Computed values

Task: estimate the HSE06 hybrid DFT result for BaSrPt₂Zn₃ intermetallic (space group Cm) (on the lattice of BaSrPt2Al3).
Answer: calculated band gap 0.00 eV

Task: estimate the CAM-B3LYP result for Al₅PSb₄ (space group I4̄) (at 3 GPa).
Answer: calculated band gap 4.29 eV